cubic Nb2CrMn in Fm-3m, cubic, under uniaxial strain of +2% in the [001] direction, other dimensions fixed by LDA → electronic density of states near the Fermi level (within about 0.2 eV) 0.799 states/eV per atom, mean Fermi velocity ⟨v_F⟩ 3.999 10⁵ m/s, strain-induced change in total energy 7.150 meV/atom, uniaxial stress (tension positive) 8.350 GPa